{"compound": "Ir2 Mg4 Sc3 Y1", "space_group": "#38", "system": "-0.75% biaxial strain in the (010) plane", "method": "HSE06", "remark": "doubtful", "near-Fermi-level density of states (DOS, window half-width ≈ 0.2 eV) [states/eV per atom]": 0.312}
{"compound": "LaPtPb3", "space_group": "I4mm", "method": "rev-vdW-DF2", "near-Fermi-level density of states (DOS, window half-width ≈ 0.2 eV) [states/eV per atom]": 0.411}
{"compound": "Cu1 Ni1 Si2 Y1", "space_group": "#119", "method": "LDA", "near-Fermi-level density of states (DOS, window half-width ≈ 0.2 eV) [states/eV per atom]": 0.372}
{"compound": "ZrTiGe", "space_group": "P4/nmm", "method": "r2SCAN", "near-Fermi-level density of states (DOS, window half-width ≈ 0.2 eV) [states/eV per atom]": 0.809, "Drude plasma energy ħω_p averaged over directions [eV]": 3.725, "ħω_p,ab [eV]": 4.325, "c-axis Drude plasma frequency [eV]": 2.054, "directionally averaged resistivity–mean free path product [10⁻¹⁶ Ω m²]": 12.95, "(ρλ)_ab [10⁻¹⁶ Ω m²]": 9.755}
{"compound": "B2NAs", "space_group": "R3m", "system": "on the lattice of B2NP", "method": "PBEsol", "near-Fermi-level density of states (DOS, window half-width ≈ 0.2 eV) [states/eV per atom]": 0.075}
{"compound": "Si3 Sn1", "space_group": "#160", "system": "on the lattice of GeSi3", "method": "r2SCAN", "near-Fermi-level density of states (DOS, window half-width ≈ 0.2 eV) [states/eV per atom]": 0.040}
{"compound": "Pb3 Si3 Sn2", "space_group": "#35", "method": "vdW-DF-cx", "near-Fermi-level density of states (DOS, window half-width ≈ 0.2 eV) [states/eV per atom]": 0.173}
{"compound": "C1 Hf3 Sn1", "space_group": "#221", "method": "PBEsol+SOC", "near-Fermi-level density of states (DOS, window half-width ≈ 0.2 eV) [states/eV per atom]": 0.737}